First-principles data

Within optB88-vdW//rev-vdW-DF2, the reaction Ti(N(CH3)2)2Cl2* → Ti(N(CH3)2)Cl2* + N(CH3)2* on Si-terminated C54-TiSi2(111) precovered with 3.7 N(CH3)2 per nm² (slab area 1.36 × 10⁻¹⁴ cm² per cell) (remark: the same calculation in rev-vdW-DF2 missed its lab check on clean surfaces' barriers; the barrier may be too high, as the path starts above the reactants' lowest state; the layer rearranges into a higher form than its reference, and a lower one may exist; it binds differently on the clean surface) is found to have a transition-state destabilisation relative to the clean surface, both energies referenced to the gas (positive = less stable) of 3.22 eV.